First-principles data

| Crystal | System | Theory | Remark | Infrared intensity per cell for polarization perpendicular to the surface [km/mol] |
|---|---|---|---|---|
| hydroxylated (101) face of α-cristobalite SiO2 with 4.9 OH nm⁻² present as single silanols | band of the O-H stretch of OH bonded to Si (one mode per cell) at the reacting site after the step O-H* + Hf(OiPr)4 → O-Hf(OiPr)3* + iPrOH, in-plane cell area of 1.6 nm² | rev-vdW-DF2 | not checked against measurements; the product may have lower forms | 7.5 |